First-principles data

a-SiO2 (4.1 OH/nm²), CF3C2H4SH adsorbed, in-plane cell area 1.45 nm², pressure of the gas 10 Pa | transition-state theory on HSE06-D3(BJ)//r2SCAN+rVV10 (remark: not checked against measurements; one patch of a glass that a learned potential made; the slab has a lower form) | log10 θ_mol,eq (fractional, non-reactive) at 250 °C: -6.8
monoclinic HfO2, interstitial Li atom (Li_{i}), in the q = +1 charge state | hybrid DFT (HSE06) | d(Li–O) to the closest O atom: 1.80 Å | separation of lithium from its 2nd nearest neighbouring oxygen atom: 1.86 Å | distance between Li and its 3rd closest O neighbor: 2.06 Å | lithium–oxygen separation for the 4th to 5th closest neighbouring oxygen atoms: 2.13 Å | d(Li–Hf) to the closest Hf atom: 2.41 Å | separation of lithium from its 2nd nearest neighbouring hafnium atom: 2.57 Å
capacitor at V = 0 (film: wurtzite Al0.67Sc0.33N (0001), both electrodes: CoAl (001) with Co termination), 8 cation planes thick, ordered alloy with zigzag chains of the rarer cation, CsCl-type CoAl strained to fit the film, abrupt single-domain model, at the interface that the polarization points away from | r2SCAN+rVV10 (remark: not checked against measurements) | height of the first electrode layer above the film's outermost cations: 2.25 Å | out-of-plane buckling of the electrode's atomic layer adjacent to the film: 0.13 Å | Bader charge summed over the near half of the electrode, per interface area: 1.74 e/nm² | average net charge on the film's outermost nitrogen atoms from Bader analysis: -1.96 e | maximum vertical offset Δz of the film's N from its outermost cations (positive toward the electrode): 0.68 Å
gaseous Si(NHSiMe3), name: (trimethylsilylamido)silicon | binary-encounter-Bethe (BEB) theory on Hartree-Fock orbitals with an ωB97M-V threshold (remark: not checked against measurements) | total electron-impact ionization cross section at the peak: 17.8 Å² | peak position of the electron-impact ionization cross section: 66 eV
(0001) face of ruthenium with 25% of its hcp hollows filled by oxygen in a 2×2 superstructure, Cl atom (in C2H6ClSi; bonded to Si, and to Ru of the surface) of reacted SiMe2Cl2 (split into C2H6ClSi (on O and Ru) and Cl (on Ru)), adsorbed at an areal density of 0.99/nm² | r2SCAN on r2SCAN+rVV10 geometries (remark: other products may be lower) | ground-state Bader charge of Cl: -0.71 e | atoms-in-molecules (AIM) charge on Cl with the core vacancy present and its charge counted: -0.08 e | change in adsorbate Bader electron population from the ground state to the core-hole state (overestimates electron transfer): 0.39
amorphous In-Zn mixed oxide with a molar In-to-Zn ratio of 5:1, O atom (bonded to 3 In and 1 Zn at 2.15 to 2.39 Å), undefected host, quenched structure no. 2 | LAK on r2SCAN geometries (remark: such values missed their lab check; a learned potential made the glass) | ¹⁷O QCC (C_Q): 1.62 MHz
gas-phase ligand exchange Ir(acac)(CO)2 + AlH(CH3)2 → IrH(CO)2 + Al(acac)(CH3)2, acac: acetylacetonate | ωB97X-D3(BJ) | 298 K reaction entropy at 1 bar: 14.4 J/(mol K) | change in zero-point energy on reaction: 1.8 kJ mol⁻¹
gas-phase dissociative ionization e⁻ + nPrSH → CH3CH2CHSH + H⁺ + 2 e⁻, parent molecule: 1-propanethiol | B2GP-PLYP-D3(BJ)//ωB97X-D3(BJ) (remark: not checked against measurements) | 0 K thermochemical threshold energy: 17.46 eV
F/NH-terminated β-Si3N4(0001) (6.0 F/nm², 6.0 NH/nm²), reaction Si* + F* + Si(CH3)3(OCH3)(g) → Si(OCH3)* + SiF(CH3)3(g) at a top Si atom (originally bonded to 3 N and 1 F), surface unit cell of 1.50 nm² | HSE06-D3(BJ)//r2SCAN+rVV10 (remark: not checked against measurements) | reaction energy for uptake of the ligand: -0.17 eV
the gas-phase dissociative electron attachment e⁻ + Si(NMe2)(OH) → Si(OH)⁻ + NMe2 | r2SCAN-D4//ωB97X-D3(BJ) (remark: not checked against measurements) | 0 K thermochemical threshold energy: 3.20 eV
bixbyite In2O3 [Ia-3], interstitial Ca, in the lowest form on its migration path | DFT-PBEsol (remark: not checked against measurements) | relaxation volume ΔV_rel of the +2 charge state, Fermi energy at the valence band edge: 16.3 Å3 | relaxation volume in charge state +2 with the Fermi level at the conduction band minimum: 26.9 Å3
the aqueous cleavage of the Si-N bond of Si(NH2)3-NHSi(CH3)3 (a cluster model of SiCN) by H3PO4, 3 further explicit waters, etchant at 1 mol/L, an alternative to the lowest path found, associative path | PBE0-D3(BJ)/SMD//B3LYP-D4 (remark: this method missed its lab check; ωB97M-V's Si-N barriers are far below those from measured etch rates) | overall free-energy barrier ΔG‡ (25 °C, largest climb from the reactants or any earlier minimum): 51.3 kJ mol⁻¹
crystalline germanium (Fd-3m) doped to 1.4×10²¹ cm⁻³ with substitutional bismuth (3.12 atomic percent), periodic neutral impurities, r2SCAN lattice of the undoped host, spin-orbit coupling neglected, conduction band minimum taken at the L point | LAK on r2SCAN geometries (remark: the same calculation in HSE06 missed its lab check) | increase in the optical gap ΔEg,opt (undoped host, rigid bands, equal electron density): 0.486 eV | rigid-band conductivity effective mass of the pure host at the same free-electron density: 0.215 m_0 | bare plasma frequency ωp of the pristine host under rigid-band n-type doping to the same carrier density: 2.96 eV
β-Ga2O3 [C2/m], Ge on Ga's site next to a vacancy of Ga, charge -2, on the Ga site with 4 O at 1.84 to 1.87 Å, atom: O with 3 Ga at 1.89 to 1.94 Å, 2.0 Å from the defect | DFT (r2SCAN) | ground-state Bader charge of O: -1.27 e | change in O Bader charge relative to the perfect crystal: 0.04 e
amorphous In-Ga-Zn oxide (In:Ga:Zn = 1:1:4), Zn atom (bonded to 4 O; 3.16 Å from the defect) at interstitial H (charge -1; as a hydroxyl; nearest metals Ga at 2.5 Å, Zn at 2.6 Å, Zn at 2.6 Å, In at 2.6 Å and Zn at 2.7 Å) | DFT (r2SCAN) (remark: such values missed their lab check; a learned potential made the glass; it may ionize in a larger cell; metals trap two of the electrons, and in HSE06 such forms are almost never as stable as charge +1) | ⁶⁷Zn NMR quadrupolar coupling parameter C_Q: 12.4 MHz | η (EFG): 0.76
pair of neutral Sb and Ta atoms in vacuum, pair potential normalized to the Coulomb repulsion of the bare nuclei, lowest electronic state obtained | scalar-relativistic r2SCAN (remark: not checked against measurements; lacks spin-orbit coupling, which matters here) | Coulomb screening function at an internuclear distance of 1.8 Å: 0.000269 | Coulomb screening function at an internuclear distance of 2 Å: 3.32e-05 | Coulomb screening function at an internuclear distance of 2.2 Å: -8.61e-05 | Coulomb screening function at an internuclear distance of 2.4 Å: -0.000134